Calculated properties

orthorhombic ReW2O9 (Cmmm, #65), neutral O vacancy (V_O) (site 1 of 4), 24-atom supercell, elemental reference states by DFT-PBEsol -> formation enthalpy 3.81 eV
rhombohedral RhNaSe2(11-20) surface (R-3m, #166), film 9.4 angstroms in thickness by SCAN -> conduction band minimum below the vacuum level 4.35 eV
orthorhombic Ag4CoFeSc6 (Amm2, #38) by DFT (r2SCAN) -> mean interatomic distance between iron and its 8 nearest neighbouring atoms 2.758 Å
orthorhombic ordered Ga0.25Al0.75As0.75Sb0.25 (Amm2, #38), Ga-site In (In_Ga), 25% In-doped by DD-RSH-CAM -> calculated largest gap near EF 1.084 eV, calculated E_gap (HOMO-LUMO) 1.084 eV
hexagonal tungsten mononitride (P-6m2, #187), N-site F (F_N), 5.56% F-doped by DFT (r2SCAN) -> DOS near EF (about ±0.4 eV) 0.427 states/eV per atom
monoclinic In5N2PAs2 (Cm, #8), As-site Sn (Sn_As), 1/6 substitution by DFT (r2SCAN) -> substitution energy E_sub 1.73 eV
Cs2LuAgCl6 (Fm-3m) by RS-DDH -> calculated largest gap near EF 6.744 eV, calculated E_gap (HOMO-LUMO) 6.744 eV
trigonal Ga2CrS4 (P-3m1, #164), 2D form, 1 layer thick by hybrid DFT (HSE06) -> DOS near EF (about ±0.2 eV) 0.051 states/eV per atom, spin polarization near the Fermi level -3.03 %, maximum spin magnetic moment on a single atom 3.497 Bohr magnetons
hexagonal Cd3La (P63/mmc, #194) by DFT-PBEsol -> DOS near EF (about ±0.4 eV) 0.714 states/eV per atom
monoclinic In2Ag2Au7(110) surface (C2/m, #12), film 12.4 angstroms in thickness by DFT (r2SCAN) -> ⟨dNN⟩ 2.749 Å, film thickness t from the outermost nuclear positions 11.13 Å, minimum interatomic distance 2.668 Å
YTaN2O (Pmc21), (010) surface, 18.4 Å film by AM05 -> conduction band minimum below the vacuum level 2.73 eV
cubic cobalt sulfarsenide (CoAsS) (P213, #198) by DFT (r2SCAN) -> median photon energy of the optical transitions 3.141 eV
orthorhombic Li2CsSb(100) surface (Pmmn, #59), film 9.5 angstroms in thickness by HISS+SOC -> VBM depth below vacuum 3.66 eV
cubic GaPdNb6 (Pm-3, #200), Ga-site Si (Si_Ga), 1/4 substitution by DFT (r2SCAN) -> cell parameter a 5.163 Å, mean dopant-site bond length (CN = 12) 2.821 Å, ΔV_atom/V_atom -0.244 %
trigonal Cu2UAs2 (P-3m1, #164), As-site P (P_As), 1/18 substitution by rVV10 (remark: doubtful: it includes the strain energy of another functional's geometry) -> substitution energy E_sub -0.52 eV
monoclinic ordered In0.25Al0.75P0.5Sb0.5 (C2, #5) by DFT (r2SCAN) -> me* 0.36 mₑ